DFT results

RbCrI3 [C2/m], (100) surface, 6.8 Å film by HSE12 (remark: doubtful: the cell's symmetry or starting geometry may have kept it from a lower structure) => IP 4.9 eV
Y2GeCl2 [#166], two-dimensional (2D) nanosheet, 2-layer-thick film by rVV10 => IP 4.4 eV
BeK2Rb2As2, slab cut parallel to the (11-20) plane, approximately 8 Å thick, indexed in the unit cell of the ordered structure by DFT-PBEsol => IP 2.7 eV
HgAg2GeS2Se2 (110) [#42], slab thickness = 5.8 Å by optPBE-vdW => IP 5.9 eV